According to DFT (r2SCAN), Cs4GeO4 (P-1) has a nearest-neighbour bond length d(Ge–O) of 1.78 angstrom and a nearest-neighbour bond length d(Cs–O) of 2.88 angstrom. According to r2SCAN+rVV10, MgRb2At4 (I4/mmm, no. 139) has a nearest-neighbour bond length d(Mg–At) of 2.96 angstrom and a nearest-neighbour bond length d(Rb–At) of 3.68 angstrom. According to r2SCAN+rVV10, Ca4Sb2O (P21/m, no. 11) has a nearest-neighbour bond length d(Ca–O) of 2.14 angstrom and a nearest-neighbour bond length d(Ca–Sb) of 3.06 angstrom. At the DFT (r2SCAN) level, CoMn3 (Immm, no. 71) shows a nearest-neighbour bond length d(Mn–Co) of 2.53 angstrom and a Mn–Mn nearest-neighbor distance of 2.57 angstrom. According to DFT (r2SCAN), Pt5GeSb (P4/mmm, no. 123) has a nearest-neighbour bond length d(Pt–Ge) of 2.52 angstrom and a nearest-neighbour bond length d(Pt–Sb) of 2.83 angstrom. At the DFT (r2SCAN) level, Pt4MgSr2Ge3 (P-4m2, no. 115) shows a nearest-neighbour bond length d(Pt–Ge) of 2.50 angstrom, a nearest-neighbour bond length d(Mg–Pt) of 2.61 angstrom and a nearest-neighbour bond length d(Sr–Pt) of 3.33 angstrom. According to DFT (r2SCAN), Pd2BaSi (Cmcm, no. 63) has a nearest-neighbour bond length d(Pd–Si) of 2.49 angstrom and a nearest-neighbour bond length d(Ba–Pd) of 3.36 angstrom. According to r2SCAN+rVV10, CdXeF10B2 (P21/c, no. 14) has a nearest-neighbour bond length d(B–F) of 1.36 angstrom, a nearest-neighbour bond length d(Xe–F) of 1.97 angstrom and a nearest-neighbour bond length d(Cd–F) of 2.26 angstrom. According to r2SCAN+rVV10, KInCl3 (P-3) has a nearest-neighbour bond length d(In–Cl) of 2.46 angstrom and a nearest-neighbour bond length d(K–Cl) of 3.10 angstrom. At the DFT (r2SCAN) level, Ba2K14O9 (P-3, no. 147) shows a nearest-neighbour bond length d(Ba–O) of 2.53 angstrom and a nearest-neighbour bond length d(K–O) of 2.65 angstrom. At the DFT (r2SCAN) level, DyTbO2Se (P3m1, no. 156) shows a nearest-neighbour bond length d(Dy–O) of 2.27 angstrom, a nearest-neighbour bond length d(Tb–O) of 2.28 angstrom and a nearest-neighbour bond length d(Dy–Se) of 2.97 angstrom. At the r2SCAN+rVV10 level, SnZnTl2Te4 (I-42m, no. 121) shows a nearest-neighbour bond length d(Zn–Te) of 2.70 angstrom, a nearest-neighbour bond length d(Sn–Te) of 2.78 angstrom and a Tl–Tl nearest-neighbor distance of 3.49 angstrom. At the DFT (r2SCAN) level, Ag3ScCl6 (R-3) shows a nearest-neighbour bond length d(Sc–Cl) of 2.50 angstrom and a nearest-neighbour bond length d(Ag–Cl) of 2.62 angstrom. At the DFT (r2SCAN) level, Rh2VCa (P4/mmm, no. 123) shows a nearest-neighbour bond length d(V–Rh) of 2.56 angstrom and a Ca–Ca nearest-neighbor distance of 3.03 angstrom. According to DFT (r2SCAN), Tm3DyLi4S8 (R-3m, no. 166) has a nearest-neighbour bond length d(Tm–S) of 2.69 angstrom, a nearest-neighbour bond length d(Li–S) of 2.70 angstrom and a nearest-neighbour bond length d(Dy–S) of 2.72 angstrom. According to r2SCAN+rVV10, C6H5Cl3Se (P-1, no. 2) has a nearest-neighbour bond length d(C–H) of 1.08 angstrom, a C–C nearest-neighbor distance of 1.39 angstrom, a nearest-neighbour bond length d(C–Se) of 1.95 angstrom and a nearest-neighbour bond length d(Se–Cl) of 2.24 angstrom. At the DFT (r2SCAN) level, YbLaS3 (Pnma, no. 62) shows a nearest-neighbour bond length d(Yb–S) of 2.65 angstrom and a nearest-neighbour bond length d(La–S) of 2.89 angstrom. At the DFT (r2SCAN) level, Sc2NaF7 (Cmmm, no. 65) shows a nearest-neighbour bond length d(Sc–F) of 2.01 angstrom and a nearest-neighbour bond length d(Na–F) of 2.77 angstrom. According to DFT (r2SCAN), CuSc3 (Immm, no. 71) has a nearest-neighbour bond length d(Sc–Cu) of 2.71 angstrom. According to DFT (r2SCAN), Mg3Au4Al2 (C2/m) has a nearest-neighbour bond length d(Au–Al) of 2.50 angstrom and a nearest-neighbour bond length d(Mg–Au) of 2.80 angstrom. At the r2SCAN+rVV10 level, PuAgRbSe3 (Cmcm, no. 63) shows a nearest-neighbour bond length d(Ag–Se) of 2.58 angstrom, a nearest-neighbour bond length d(Pu–Se) of 2.86 angstrom and a nearest-neighbour bond length d(Rb–Se) of 3.42 angstrom. According to DFT (r2SCAN), CuAg2BrCl3 (R-3m, no. 166) has a nearest-neighbour bond length d(Cu–Cl) of 2.27 angstrom, a nearest-neighbour bond length d(Cu–Br) of 2.44 angstrom and a nearest-neighbour bond length d(Ag–Cl) of 2.73 angstrom. According to r2SCAN+rVV10, BiLa4As2P (P2/m, no. 10) has a nearest-neighbour bond length d(La–As) of 3.05 angstrom, a nearest-neighbour bond length d(La–P) of 3.11 angstrom and a nearest-neighbour bond length d(La–Bi) of 3.20 angstrom. At the DFT (r2SCAN) level, PdNb2Zr2 (I4/mmm, no. 139) shows a Nb–Nb nearest-neighbor distance of 2.82 angstrom and a nearest-neighbour bond length d(Zr–Pd) of 2.91 angstrom. According to DFT (r2SCAN), NpNaN2 (C2/m, no. 12) has a nearest-neighbour bond length d(Np–N) of 1.98 angstrom and a nearest-neighbour bond length d(Na–N) of 2.60 angstrom. According to r2SCAN+rVV10, ScCe2Tl3S6 (C2/m, no. 12) has a nearest-neighbour bond length d(Sc–S) of 2.62 angstrom, a nearest-neighbour bond length d(Ce–S) of 2.84 angstrom and a nearest-neighbour bond length d(Tl–S) of 3.16 angstrom. According to r2SCAN+rVV10, C6H6N4O2 (P-1) has a nearest-neighbour bond length d(H–N) of 1.01 angstrom, a nearest-neighbour bond length d(C–H) of 1.09 angstrom, a nearest-neighbour bond length d(C–O) of 1.23 angstrom and a nearest-neighbour bond length d(C–N) of 1.32 angstrom. According to DFT (r2SCAN), La4ZnIn (C2/m) has a nearest-neighbour bond length d(La–Zn) of 3.23 angstrom and a nearest-neighbour bond length d(La–In) of 3.37 angstrom. At the DFT (r2SCAN) level, IrMnAgO6 (P-31c, no. 163) shows a nearest-neighbour bond length d(Mn–O) of 1.88 angstrom, a nearest-neighbour bond length d(Ir–O) of 1.91 angstrom and a nearest-neighbour bond length d(Ag–O) of 2.28 angstrom. At the DFT (r2SCAN) level, ordered IrIn0.5Ga0.5 (P4/mmm, no. 123) shows a nearest-neighbour bond length d(Ir–Ga) of 2.60 angstrom and a nearest-neighbour bond length d(Ir–In) of 2.84 angstrom. At the DFT (r2SCAN) level, diruthenium phosphide (P-62m, no. 189) shows a nearest-neighbour bond length d(Ru–P) of 2.23 angstrom. At the r2SCAN+rVV10 level, Pd3Ta4Se12 (C2/m, no. 12) shows a nearest-neighbour bond length d(Pd–Se) of 2.44 angstrom and a nearest-neighbour bond length d(Ta–Se) of 2.51 angstrom.